Simulation summary

We ran r²SCAN-D4//ωB97X-D3(BJ) on the gas-phase EI fragmentation pathway NiPr$_{2}$ + e⁻ → (CH$_{3}$)$_{2}$CHNC(CH$_{3}$)$_{2}$ + H⁺ + 2e⁻ (parent molecule: diisopropylaminyl radical) (remark: not checked against measurements) and found that its thermochemical threshold at 0 K is 14.95 eV.
We ran r²SCAN-D4//ωB97X-D3(BJ) on the gas-phase ion-pair formation e⁻ + GaH2(OMe) → GaH(OMe)⁺ + H⁻ + e⁻ (remark: not checked against measurements) and found that its thermochemical threshold at 0 K is 9.77 eV.